* amorphous HfO₂ surface bearing 6.7 OH groups per nm², reaction HfCl4 → HfCl3* + Cl* at a full inhibitor layer of trimethoxy(phenyl)silane (bound by SiPh(OMe)3 + H* → SiC8H11O2* + CH4O; 2.5 per nm²), 1.19 nm² cell, gas at 10 Pa: transition-state theory on r2SCAN+rVV10 (remark: not checked against measurements; an unconfirmed saddle; one patch of a glass that a learned potential made; the product can fall back, so it assumes a further step that takes 1 s; with estimated vibrations) log10 of the net rate per site in s⁻¹, ignoring competing reactions (150 °C) -20.4, log10 of the net rate per site in s⁻¹, ignoring competing reactions (250 °C) -19.1, log10 of the net rate per site in s⁻¹, ignoring competing reactions (350 °C) -18.2